Simulation summary

CaBeI4 [I41/a] by HSE06 -> computed band gap 3.95 eV
CsCl-type TlBr [#221], carriers: electrons by a model fitted to full electron-phonon transport (PBEsol, on bands fitted to HSE06's, with spin-orbit coupling) -> best power factor with electrons, as a mean over directions, by a model fitted to full matrix elements 2.1 μW/(cm K²)